Calculated properties

## Ta2BAs [No. 194]
r2SCAN+rVV10 results
mass density: 12.73 g/cm3
signed distance to the hull of all other phases (positive above): 3 meV atom⁻¹
cohesive energy (E_coh): 7.29 eV per atom
density of states at the Fermi level: 0.20 per eV per atom

## KCaBiI6 [No. 146]
vdW-DF-cx results
mass density: 4.35 g/cm3

## Na4BaTe3 [No. 166]
GGA-PBE results
mass density: 3.57 g/cm3
signed distance to the hull of all other phases (positive above): 3 meV atom⁻¹
cohesive energy (E_coh): 2.84 eV per atom

## dialuminium titanium pentaoxide [No. 38]
r2SCAN+rVV10 results
mass density: 3.72 g/cm3
signed distance to the hull of all other phases (positive above): 47 meV atom⁻¹
cohesive energy (E_coh): 6.66 eV per atom
measured: Al2TiO5 (α, orthorhombic): density 3.68 g/cm³

## TlAuS2 [No. 63]
r²SCAN results
mass density: 6.37 g/cm3
signed distance to the hull of all other phases (positive above): 76 meV atom⁻¹
cohesive energy (E_coh): 3.04 eV per atom

## La2Au [No. 189]
r²SCAN results
mass density: 8.78 g/cm3
signed distance to the hull of all other phases (positive above): 88 meV atom⁻¹
cohesive energy (E_coh): 4.30 eV per atom
density of states at the Fermi level: 1.23 per eV per atom

## Co2TiTa2Te4 [P-3m1]
r2SCAN+rVV10 results
mass density: 8.92 g/cm3
signed distance to the hull of all other phases (positive above): 157 meV atom⁻¹
cohesive energy (E_coh): 4.96 eV per atom
density of states at the Fermi level: 0.42 per eV per atom

## RbGdS2 [No. 166]
r²SCAN results
mass density: 4.54 g/cm3
signed distance to the hull of all other phases (positive above): -193 meV atom⁻¹
cohesive energy (E_coh): 4.79 eV per atom

## ordered BSe0.2S0.8 [No. 12]
r²SCAN results
mass density: 2.80 g/cm3
signed distance to the hull of all other phases (positive above): 8 meV atom⁻¹
cohesive energy (E_coh): 4.95 eV per atom

## Co5Pd [No. 164]
r²SCAN results
mass density: 9.55 g/cm3
signed distance to the hull of all other phases (positive above): 80 meV atom⁻¹
cohesive energy (E_coh): 4.55 eV per atom
density of states at the Fermi level: 0.75 per eV per atom

## spinel magnesium scandium selenide [No. 227]
r²SCAN results
mass density: 4.10 g/cm3
signed distance to the hull of all other phases (positive above): -6 meV atom⁻¹
cohesive energy (E_coh): 4.67 eV per atom

## Na(BH4)2 [No. 164]
r²SCAN results
mass density: 0.88 g/cm3
cohesive energy (E_coh): 2.87 eV per atom
density of states at the Fermi level: 0.09 per eV per atom